| compound | symmetry | case | method | remark | result |
|---|---|---|---|---|---|
| cubic AgAl₂Cu | Fm3̄m | in the unit cell of RhCuAl₂ | DFT-PBE | - | mean density of states in a window of roughly ±0.2 eV centred on E_F 0.325 states/eV per atom; mean carrier speed at the Fermi energy 8.101 10⁵ m/s |
| Hg | P6/mmm | - | DFT-PBEsol | - | mean density of states in a window of roughly ±0.2 eV centred on E_F 0.192 states/eV per atom; mean carrier speed at the Fermi energy 11.88 10⁵ m/s; elastic tensor component C11 40.27 GPa; elastic tensor component C12 37.93 GPa; elastic tensor component C13 27.79 GPa; elastic tensor component C33 38.80 GPa |
| β-LiAl | Fd-3m | - | DFT-PBE | - | mean density of states in a window of roughly ±0.2 eV centred on E_F 0.175 states/eV per atom; mean carrier speed at the Fermi energy 5.507 10⁵ m/s |
| hexagonal Cu₂TaTi | P6̄m2 | - | DFT-PBEsol | - | mean density of states in a window of roughly ±0.2 eV centred on E_F 0.995 states/eV per atom; direction-averaged ω_p 4.533 eV; free-carrier plasma energy in the ab plane 4.388 eV; intraband plasma energy for polarisation parallel to the c axis 4.810 eV; (ρλ)_avg over directions 9.642 10⁻¹⁶ Ω m²; resistivity–mean free path product in the basal plane 10.00 10⁻¹⁶ Ω m² |
| trigonal CN₂NbZr₂ | P3̄m1 | - | DFT-PBEsol | - | mean density of states in a window of roughly ±0.2 eV centred on E_F 0.307 states/eV per atom; G_VRH 174.2 GPa; Young's modulus E in the Hill approximation 432.3 GPa; elastic tensor component C11 498.1 GPa; elastic tensor component C12 151.2 GPa; elastic tensor component C13 184.5 GPa |
| blue gold (AuIn₂) | - | +1% [110] uniaxial strain | DFT-PBE | - | mean density of states in a window of roughly ±0.2 eV centred on E_F 0.348 states/eV per atom; mean carrier speed at the Fermi energy 11.39 10⁵ m/s; strain energy 0.308 meV per atom; uniaxial stress σ (positive in tension) 0.438 GPa |
| trigonal Al₃CoCu | P3m1 | - | revPBE | - | mean density of states in a window of roughly ±0.2 eV centred on E_F 0.271 states/eV per atom |
| HfSeTe | R3m | - | DFT (LDA) | doubtful | mean density of states in a window of roughly ±0.2 eV centred on E_F 0.330 states/eV per atom |
| hexagonal AuGeY | P6₃mc | - | DFT-PBEsol | doubtful | mean density of states in a window of roughly ±0.2 eV centred on E_F 0.149 states/eV per atom |
| tetragonal As₂BaCu₂ | I4/mmm | - | DFT-PBEsol | - | mean density of states in a window of roughly ±0.2 eV centred on E_F 0.448 states/eV per atom |
| ThCr2Si2-type Co₂Si₂Sr | - | - | DFT-PBEsol | - | mean density of states in a window of roughly ±0.2 eV centred on E_F 0.454 states/eV per atom; G_VRH 68.51 GPa; Young's modulus E in the Hill approximation 163.4 GPa; elastic tensor component C11 210.9 GPa; elastic tensor component C12 69.22 GPa; elastic tensor component C13 58.39 GPa |
| L12 LuPt3 | Pm-3m | - | optB88-vdW | - | mean density of states in a window of roughly ±0.2 eV centred on E_F 0.729 states/eV per atom; mean carrier speed at the Fermi energy 3.850 10⁵ m/s |
| delta-AuSn | P63/mmc | - | DFT-r2SCAN | - | mean density of states in a window of roughly ±0.2 eV centred on E_F 0.314 states/eV per atom; mean carrier speed at the Fermi energy 12.02 10⁵ m/s; direction-averaged ω_p 7.487 eV; free-carrier plasma energy in the ab plane 7.698 eV; intraband plasma energy for polarisation parallel to the c axis 7.044 eV; (ρλ)_avg over directions 10.96 10⁻¹⁶ Ω m² |
| AlB2-type ZrB2 | P6/mmm | +1.6% uniaxial strain along [11-20], other dimensions held | DFT-PBE | - | mean density of states in a window of roughly ±0.2 eV centred on E_F 0.102 states/eV per atom; strain energy 4.342 meV per atom; uniaxial stress σ (positive in tension) 8.649 GPa |
| B20 AlPt | P2₁3 | 1.5 GPa | PW91 | - | mean density of states in a window of roughly ±0.2 eV centred on E_F 0.180 states/eV per atom |
| tetragonal NiZr₂ | I4/mcm | 3 GPa | DFT-r2SCAN | - | mean density of states in a window of roughly ±0.2 eV centred on E_F 0.915 states/eV per atom; direction-averaged ω_p 3.296 eV; free-carrier plasma energy in the ab plane 3.500 eV; intraband plasma energy for polarisation parallel to the c axis 2.845 eV; (ρλ)_avg over directions 13.50 10⁻¹⁶ Ω m²; resistivity–mean free path product in the basal plane 12.52 10⁻¹⁶ Ω m² |
| Heusler Cu₂GaSc | - | - | DFT-PBEsol | - | mean density of states in a window of roughly ±0.2 eV centred on E_F 0.336 states/eV per atom; mean carrier speed at the Fermi energy 6.147 10⁵ m/s; G_VRH 43.33 GPa; Young's modulus E in the Hill approximation 116.0 GPa; elastic tensor component C11 151.4 GPa; elastic tensor component C12 104.1 GPa |
| trigonal Al₂IrRh | P3m1 | - | DFT-PBEsol | - | mean density of states in a window of roughly ±0.2 eV centred on E_F 0.696 states/eV per atom; mean carrier speed at the Fermi energy 4.487 10⁵ m/s; G_VRH 64.44 GPa; Young's modulus E in the Hill approximation 172.4 GPa; elastic tensor component C11 303.7 GPa; elastic tensor component C12 112.0 GPa |
| Rh (rhodium) | - | - | DFT-PBE | - | mean density of states in a window of roughly ±0.2 eV centred on E_F 1.356 states/eV per atom; mean carrier speed at the Fermi energy 5.905 10⁵ m/s |
| hexagonal YC₂ (yttrium dicarbide) | P6/mmm | in the unit cell of YB₂ | r2SCAN+SOC | - | mean density of states in a window of roughly ±0.2 eV centred on E_F 0.416 states/eV per atom; direction-averaged ω_p 7.515 eV; free-carrier plasma energy in the ab plane 8.376 eV; intraband plasma energy for polarisation parallel to the c axis 5.395 eV; (ρλ)_avg over directions 7.109 10⁻¹⁶ Ω m²; resistivity–mean free path product in the basal plane 5.834 10⁻¹⁶ Ω m² |
| cubic Al₂Sn | Fm3̄m | in the unit cell of Mg₂Sn | DFT-PBEsol | doubtful | mean density of states in a window of roughly ±0.2 eV centred on E_F 0.245 states/eV per atom |
| tetragonal Al₂GaN₄P | I4̄2m | - | DFT-PBEsol | - | mean density of states in a window of roughly ±0.2 eV centred on E_F 0.162 states/eV per atom |
| tetragonal Ge₂NbRu | I4̄m2 | - | WC | - | mean density of states in a window of roughly ±0.2 eV centred on E_F 0.745 states/eV per atom; mean carrier speed at the Fermi energy 4.027 10⁵ m/s |
| L12 scandium trialuminide | - | under biaxial strain of +2.4% in the (111) plane, other dimensions fixed | DFT-PBEsol | - | mean density of states in a window of roughly ±0.2 eV centred on E_F 0.355 states/eV per atom; mean carrier speed at the Fermi energy 6.644 10⁵ m/s; direction-averaged ω_p 5.644 eV; free-carrier plasma energy in the ab plane 5.639 eV; intraband plasma energy for polarisation parallel to the c axis 5.654 eV; (ρλ)_avg over directions 13.06 10⁻¹⁶ Ω m² |